Simulation summary

We ran hybrid DFT (HSE06) on tetragonal Ti₈Mn₃Ag (P4/mmm) and found that its formation energy per atom is 0.24 eV/atom.
When SrAlGeH (P3m1) (-1% biaxial strain in the (10-10) plane) is calculated with DFT-PBEsol, the average volume per atom is 18.5 Å3/atom.
When tetragonal Ba₂Ag₄Sn₃P (P-4m2) is calculated with TPSS, the theoretical band gap is 0.00 eV.
When rhombohedral Nb₂V₃Mo₂ (R-3m) is calculated with DFT-PBEsol, the lowest ω_opt(Γ) (< 0 if imaginary) is 152.7 1/cm.
We ran N12 on ZnSe (R3m) and found that its effective mass of electrons is 0.11 m_0. Experiment gives ZnSe (F-43m) an electron mass of 0.142 m_e (from low-temperature measurements).
When tetragonal Al₅N₃As₂ (I4/mmm) is calculated with DFT (r2SCAN), the reflectivity at 589 nm is 24.68 %, the 589 nm extinction coefficient is 0.744 and the refractive index n (λ = 193 nm) is 1.864.
We ran OFR2 on tetragonal Ni₂PdAl (P4/mmm) and found that its formation energy per atom is -0.46 eV/atom.
We ran HSE06+D3 on rhombohedral GeBiTe₃ (R-3) (on the lattice of SiBiTe3) and found that its mean distance to the closest neighbouring atom is 2.660 angstrom and its mean distance d_avg of the 4 nearest atoms from the Ge site is 2.539 angstrom.